DFT results

cubic BN, Zn on B's site, charge +1, 2 unpaired electrons, no free-carrier scattering, 1e20 defects/cm³, 300 K, relaxation-time approximation; r²SCAN + T-matrix and Boltzmann transport (remark: this method missed its lab check on dopants that give free carriers; the defect's scattering is probably a little low; leaves out scattering by the defect's spin or reorientation; rough, as its spin state depends on the k-points; sensitive to a small gap between the defect's levels); frequency at which the cumulative κ_L reaches 50% of its total: 11 THz; phonon mean free path ℓ at which the normalised accumulated κ is 50%: 84 nm
intermediate in the aqueous oxidation of the Si-H bond of SiH2F-H by HO2⁻, 3 further explicit waters, etchant at 1 mol/L, multistep oxidation; at this point: adduct; ωB97M-V/SMD//B3LYP-D4; Wiberg bond index of the Si–H bond to the leaving group: 0.89; IAO-derived charge of the silicon center: 1.08 e; partial charge on the leaving hydrogen from intrinsic atomic orbital analysis: -0.23 e; WBI of the newly formed Si–O bond: 0.47
the reaction SiH2Cl2* → SiH2Cl* + Cl* on Si-terminated NbSi2(10-12) precovered with 5.2 I per nm², 1.53 nm² cell; RPBE//rev-vdW-DF2 (remark: the surface itself rearranges); E_a,rev (from separately adsorbed products): 1.92 eV; apparent activation energy relative to the gas-phase reactant: 1.80 eV
Mo adatom defect on a suspended 1T-PtS₂ monolayer; HSE (remark: the same atoms are lower as another defect; not checked against measurements); binding energy of the free neutral atom to the sheet (positive if bound): 2.44 eV
amorphous In-Ga mixed oxide with a molar In-to-Ga ratio of 2:1, In atom (neighbours O at 2.12, 2.13, 2.18, 2.22 and 2.28 Å; H at 1.95 Å; nearest metal Ga at 2.95 Å; 1.95 Å from the defect) at an O vacancy holding two H (charge 0; as two H on metals; the missing O was bonded to 4 In; nearest metals In at 2.1 Å, In at 2.2 Å, In at 2.6 Å, In at 2.6 Å and In at 3.5 Å); r²SCAN (remark: such values missed their lab check, which had only other elements; a learned potential made the glass); ¹¹⁵In NMR quadrupolar coupling parameter C_Q: 218 MHz; EFG asymmetry parameter η: 0.71
bare zinc-blende ZnS(110), surface Zn atom (bonded to 4 S; 2.0 Å below the surface's top heavy atom; one of 6 alike); HSE06 ΔSCF on r²SCAN+rVV10 geometries (remark: its lab check passed, but had no case like this); Zn 2p3/2 binding energy shift relative to the substrate peak: -0.04 eV
adsorbed HfCl₄ on a bare α-Al₂O₃ (11̄02) surface, adsorbed as the whole molecule, 0.82 per square nanometre; rev-vdW-DF2//r²SCAN+rVV10 (remark: not checked against measurements); adsorption energy, defined as E(adsorbate/surface) − E(surface) − E(free adsorbate): -3.17 eV
bare Ru(0001) versus amorphous HfO2 with 6.7 OH per nm², initial uptake of (cyclopentadienyl)tris(dimethylamido)hafnium after the inhibitor (dimethylamino)trimethylsilane (100 Pa; a full layer wherever it stays), precursor at 10 Pa; transition-state theory on r²SCAN+rVV10 (no better than guessing on published processes) (remark: this method missed its lab check on sticking probabilities; first steps on ideal surfaces, not a film's selectivity; one patch of a glass that a learned potential made; this approach missed its lab check on selectivity; uptake on HfO2 is rough; uptake on Ru(0001) may be too high); log10 of the uptake selectivity for Ru(0001) over HfO₂ (ratio of rates) at 150 °C: 12.0; log10 of the uptake selectivity for Ru(0001) over HfO₂ (ratio of rates) at 250 °C: 9.8
reduced-density amorphous InGaZnO₄ (ρ = 5.53 g cm⁻³), In atom (with a share of the trapped electrons; neighbours O at 2.18, 2.28 and 2.42 Å; nearest metal Ga at 3.05 Å; 3.42 Å from the defect) at interstitial H (charge -1; as a hydroxyl; nearest metals Zn at 2.4 Å, Zn at 2.5 Å, Zn at 2.6 Å, In at 3.3 Å and Ga at 3.4 Å); HSE06 on r²SCAN geometries (remark: such values missed their lab check, which had only other elements; a learned potential made the glass; it may ionize in a larger cell; metals trap two of the electrons, and in HSE06 such forms are almost never as stable as charge +1; includes a lasting rearrangement of the glass); ¹¹⁵In NMR quadrupolar coupling parameter C_Q: -231 MHz; EFG asymmetry parameter η: 0.53
amorphous HfO₂ with 6.7 OH/nm², reaction C3H9OSi* + H* → C3H10OSi at a full inhibitor layer of (dimethylamino)trimethylsilane (bound by SiMe3(NMe2) + H* → SiC3H9* + C2H7N; 2.5 per nm²), 1.19 nm² supercell; ωB97M-V//r²SCAN+rVV10 (remark: r2SCAN+rVV10 missed its lab check on layers' densities and losses; one patch of a glass that a learned potential made); E_a: 0.88 eV; reaction energy ΔE, products in the adsorbed state: 0.82 eV; E_rxn, separated final state: 2.36 eV; desorption energy E_des of the gas-phase product: 1.54 eV
glassy In₂O₃, In atom (bonded to 6 O; 3.76 Å from the defect) at interstitial H (charge -1; as a hydroxyl; nearest metals In at 2.6 Å, In at 2.6 Å, In at 2.8 Å, In at 2.9 Å and In at 3.0 Å); LAK on r²SCAN geometries (remark: such values missed their lab check, which had only other elements; a learned potential made the glass; it may ionize in a larger cell; metals trap two of the electrons, and in HSE06 such forms are almost never as stable as charge +1; includes a lasting rearrangement of the glass); ¹¹⁵In NMR quadrupolar coupling parameter C_Q: 215 MHz
cleavage of the Ge–H bond in the GeH(SiH₃)F–H cluster model of SiGe by HF₂⁻ in aqueous solution, plus 3 explicit H2O, etchant conc. 1 M, proceeding associatively; PBE0-D3(BJ)/SMD//B3LYP-D4 (remark: this method missed its lab check; the change with temperature is unreliable; ωB97M-V's barriers for Ge and SiGe are far above those from measured etch rates); log10 of the pseudo-first-order Eyring rate constant per bond in s⁻¹ at 80 °C and 1 mol/L etchant: -5.6
TiSi₂ (Fddd, no. 70), Re_Ti center, cell axes in order of increasing length a, b, c; LAK + defect scattering theory (remark: not checked against measurements); average residual resistivity per at.% over crystal directions, dilute limit: 12.3 μΩ cm per at.%
one W atom on suspended single-layer 1H-WS₂ with two vertically aligned S vacancies, one per face; rev-vdW-DF2 on r²SCAN+rVV10 geometries (remark: the same calculation in r2SCAN+rVV10 missed its lab check); depth of the deepest binding site below the free-atom energy (positive if bound): 5.10 eV; transition-state energy for penetration relative to the free atom: -1.87 eV; energy at the most stable site relative to an adatom on the pristine sheet: -3.48 eV; transition-state energy of through-layer migration, adatom on the pristine layer as reference: -0.25 eV
P21/c-phase HfO₂ doped with yttrium (6.25% of cations), with oxygen vacancies on 1.56% of oxygen sites for charge compensation and on another 3.12% without compensation, fully relaxed Hf₃₀Y₂O₆₁ supercell, one special quasi-random structure; r²SCAN+rVV10 (remark: not checked against measurements; an electronic state is unsure); relative energy with respect to the ferroelectric Pca2_1 phase: -22.6 meV per formula unit
the gas-phase reaction PbBr3 → PbBr2 + Br; PBE0-D3(BJ); d(Pb-Br) to the leaving ligand in the reactant: 2.597 Å; Σ(Wiberg-Mayer bond orders) to the leaving ligand: 0.86; inverse compliance constant of the breaking bond: 130 N/m; Bader charge of the leaving ligand in the reactant: -0.40 e; ΔE_elec for dissociation into unrelaxed fragments: 112 kJ mol⁻¹
adsorbed CH₃NH₂ on β-phase Mo₂N(001) with a mixed Mo–N termination; detailed balance with unit sticking on optB88-vdW//rev-vdW-DF2 (remark: the same calculation in rev-vdW-DF2 missed its lab check on binding energies); log10 of the desorption rate constant in s⁻¹ at 200 °C: 1.6; log10 of the desorption rate constant in s⁻¹ at 300 °C: 4.2; log10 of the desorption rate constant in s⁻¹ at 400 °C: 6.0
dissociative electron ionisation of an isolated WHCl molecule into WCl⁺, atomic hydrogen and 2 outgoing electrons; CCSD(T)//ωB97X-D3(BJ) (remark: not checked against measurements); thermodynamic energy threshold E_thr at 0 K: 10.87 eV
wet chemical oxidation of the Ga-As bond in GaAs (cluster model Ga(OH)₂(H₂O)-AsH₂) by aqueous H₂O₂, no further explicit waters, etchant at 1 mol/L, an alternative to the lowest path found, multistep oxidation; ωB97M-V/C-PCM//B3LYP-D4 (remark: this method missed its lab check; probably too high, as this functional overestimates saddles with a long O-O bond; the metal has fewer neighbors than in many solids, so may react far more easily than its film; the metal may hold too few waters; ωB97M-V's barriers on metals are below measured ones); Gibbs free energy barrier at 25 °C (largest rise from the reactants or any preceding minimum): 132.3 kJ mol⁻¹
methylated amorphous SiO₂ as a model for SiOCH, with 2.8 Si–CH₃ nm⁻² and 1.4 OH nm⁻², triethylaluminium adsorbed on a full inhibitor layer of (dimethylamino)trimethylsilane (bound by SiMe3(NMe2) + H* → SiC3H9* + C2H7N; 0.7 per nm²), 1.45 nm² supercell; ωB97M-V//r²SCAN+rVV10 (remark: not checked against measurements; one patch of a glass that a learned potential made; the slab may have a lower form); E_ads of the molecule (negative = bound): -0.91 eV
unmodified molybdenum (110), ordered monolayer of the thiol C6H6S (R-SH → RS* + ½ H2, R = phenyl), 4.77 × 10¹⁴ molecules/cm², 2 per cell; rev-vdW-DF2 (remark: not checked against measurements); energy change per molecule on reaction of the gas with the uncoated surface (negative if energy is released): -2.79 eV; ΔE_rxn per unit area (vs uncoated surface + gas, negative if exothermic): -13.3 eV/nm²; substrate work function before coating: 4.84 eV
L11 PtCu (R-3m); r²SCAN + SOC + Boltzmann transport (remark: the same calculation in r2SCAN missed its lab check); electron-phonon resistivity at 673 K along [100]: 8.33 μΩ-cm; ρ_c(673 K), phonon-limited: 14.7 μΩ-cm; orientationally averaged phonon-limited resistivity at 673 K: 9.74 μΩ-cm
H-terminated GaN(0001) apart from the reaction site, reaction C2H5* → C2H5(g) (desorption of a radical) at a surface Ga atom, three out of four top-layer atoms carry H, as does an Ga next to the site, 1.05 nm² simulation cell; ωB97M-V//r²SCAN+rVV10 (remark: not checked against measurements); energy of desorption: 3.56 eV
copper–arsenic neutral-atom pair in isolation, head-on approach along the lowest potential curve found, at the stated c.m. energy; scalar-relativistic LDA (remark: not checked against measurements); apsis of the collision at 1 eV: 1.635 Å; apsis of the collision at 3 eV: 1.564 Å; apsis of the collision at 10 eV: 1.417 Å; apsis of the collision at 30 eV: 1.225 Å; apsis of the collision at 100 eV: 0.993 Å; apsis of the collision at 300 eV: 0.789 Å
halite-type Al₀.₇₅Sc₀.₂₅N with lanthanum replacing 8.33% of the host cations, fully relaxed Al₃₂Sc₁₂La₄N₄₈ supercell, one special quasi-random structure; r²SCAN+rVV10; average effective coordination number of Al: 5.0; average bond length of Al: 2.021 Å; average effective coordination number of Sc: 5.3; average bond length of Sc: 2.177 Å; average effective coordination number of La: 5.6; average bond length of La: 2.419 Å
amorphous Ga2O3; HSE (remark: a learned potential made the glass); Ga character of the lowest unoccupied state: 46 %; O character of the lowest unoccupied state: 54 %
gas-phase dissociation SiI(OMe)⁺ → SiI + OCH3⁺ (rearranged); ωB97M-V//ωB97X-D3(BJ) (remark: not checked against measurements); 0 K dissociation energy: 3.15 eV
nitrogen substituting for oxygen in amorphous indium gallium zinc oxide (In:Ga:Zn = 1:1:2), former O site (originally 2 × Zn at 1.94/2.00 Å, 1 × In at 2.12 Å, 1 × Ga at 2.14 Å); HISS (remark: a learned potential made the glass; not checked against measurements, and a related check on crystals missed; a single hole may be bound too weakly; one site in one model); transition level ε(0/1+) measured down from the CBM: 1.80 eV; transition level ε(1-/0) measured down from the CBM: 1.69 eV; transition level ε(0/1+) measured from the VBM: 1.67 eV; transition level ε(1-/0) measured from the VBM: 1.78 eV
Si(111) with a full top-site Cl termination (one Cl per top Si atom) after adsorbing 10.4 Cl per nm², reaction 1/2 Cl2(g) → Cl(surface), 1.15 nm² surface cell; r²SCAN+rVV10 (remark: this method missed its lab check on metals; a rebuilt layer, which a real surface needn't reach); integral reaction energy at this coverage, averaged from zero coverage: -1.49 eV; average reaction energy from 6.9 per nm² to this coverage: -1.96 eV
1,3-dimethylimidazol-2-ylidene adsorbed on bare Co(0001), adsorbed as the whole molecule, 1.19 per square nanometre; r²SCAN+rVV10 (remark: this method missed its lab check); adsorption energy, defined as E(adsorbate/surface) − E(surface) − E(free adsorbate): -2.12 eV
L12 Al₃Sc (Pm3̄m, no. 221), Sc_Al center; RPBE (remark: not checked against measurements); lowest principal value of the force dipole tensor (positive when it dilates the crystal): 6.1 eV; second-largest principal component of the elastic dipole tensor (positive if the defect expands the lattice): 6.1 eV; maximum eigenvalue of the elastic dipole tensor P_ij (positive = expansive): 7.0 eV
wurtzite GaN with Zn on 8.33% of the cation sites and Ti on 8.33% of the cation sites, (0001) film at -2% biaxial strain, one quasi-random Ga40Zn4Ti4N48 cell, single domain; DFT-LDA (remark: the same calculation in r2SCAN+rVV10 missed its lab check); effective piezoelectric coefficient d33,f of a clamped film along the film normal: 1.57 pm/V